HSE06 hybrid DFT gives F occupying the oxygen site in amorphous 10:1:1 In-Ga-Zn oxide (3-fold O site, pre-defect bonds to In of 2.09/2.15/2.18 Å) (remark: a learned potential made the glass; not checked against measurements; one site in one model) a V_O filling energy per ½F₂ (charge 0 vacant, +1 occupied, ε_F at the CBM, negative if energy is released) of -4.77 eV and a V_O filling energy per ½F₂ (charge +2 vacant, +1 occupied, ε_F at the CBM, negative if energy is released) of -4.38 eV.

HSE06 (relaxed in HSE06) predicts that the F_O defect in amorphous InGaZnO₄ (at an O site originally bonded to Ga at 1.93 Å, Zn at 1.95 Å, Ga at 1.97 Å) (remark: a learned potential made the glass; not checked against measurements; one site in one model) has a V_O filling energy per ½F₂ (charge 0 vacant, +1 occupied, ε_F at the CBM, negative if energy is released) of -5.06 eV and a V_O filling energy per ½F₂ (charge +2 vacant, +1 occupied, ε_F at the CBM, negative if energy is released) of -3.98 eV.

HSE06 (relaxed in HSE06) predicts that O-site N in amorphous In-Zn mixed oxide ([In]:[Zn] = 2:1) (3-fold O site, pre-defect bonds to In of 2.09/2.09/2.12 Å) (remark: a learned potential made the glass; not checked against measurements, and a related check on crystals missed; one site in one model; includes a lasting rearrangement of the glass) has a V_O filling energy per ½N₂ (charge 0 vacant, -1 occupied, ε_F at the CBM, negative if energy is released) of 1.74 eV and a V_O filling energy per ½N₂ (charge +2 vacant, -1 occupied, ε_F at the CBM, negative if energy is released) of 2.78 eV.

DD-PBE0 gives F on O's site in amorphous In-Ga-Zn oxide (In:Ga:Zn = 3:2:1) (at an O site originally bonded to Ga at 1.88 Å, Ga at 1.89 Å, In at 2.25 Å, In at 2.29 Å) (remark: a learned potential made the glass; not checked against measurements; one site in one model) a V_O filling energy per ½F₂ (charge 0 vacant, +1 occupied, ε_F at the CBM, negative if energy is released) of -3.94 eV and a V_O filling energy per ½F₂ (charge +2 vacant, +1 occupied, ε_F at the CBM, negative if energy is released) of -5.09 eV.